Crystal & Case & Method & Result \\
\hline
TaS2 (tantalum disulfide) & atomically thin sheet, bilayer, 180° twist, S on top of S & PBE+D3(BJ) & N(E) within ~0.2 eV of E_F 0.744 states/eV per atom; adhesion energy between the two layers 0.365 J m⁻² \\
Ta2SiS2 & sheet, two layers, parallel, S over Si & PBE+D3(BJ) & N(E) within ~0.2 eV of E_F 0.343 states/eV per atom; adhesion energy between the two layers 0.560 J m⁻² \\
IrO2 & sheet, two layers, turned 180°, O over a deeper O & r²SCAN+D3(BJ) & N(E) within ~0.2 eV of E_F 0.841 states/eV per atom; adhesion energy between the two layers 0.378 J m⁻² \\
ZrTe2 (zirconium ditelluride) & atomically thin sheet, parallel bilayer, Te-on-Te stacking & LDA (VWN) & N(E) within ~0.2 eV of E_F 0.330 states/eV per atom \\
VS2 (vanadium disulfide) & atomically thin sheet & DFT (PBEsol) & N(E) within ~0.2 eV of E_F 0.466 states/eV per atom; DOS spin polarization near E_F -12.88 %; maximum local spin moment 0.960 Bohr magnetons \\
HfSTe & atomically thin sheet, bilayer, 180° twist, S on top of S & PBE+D3(BJ) & N(E) within ~0.2 eV of E_F 0.219 states/eV per atom; adhesion energy between the two layers 0.378 J m⁻² \\
TaSTe & atomically thin sheet, bilayer, 180° twist, S on top of S & PW91 & N(E) within ~0.2 eV of E_F 0.735 states/eV per atom \\
FeI2 (iron(II) iodide) & atomically thin sheet, bilayer, parallel stacking, I over Fe & DFT (PBE) & N(E) within ~0.2 eV of E_F 1.321 states/eV per atom; DOS spin polarization near E_F -99.99 %; maximum local spin moment 3.286 Bohr magnetons \\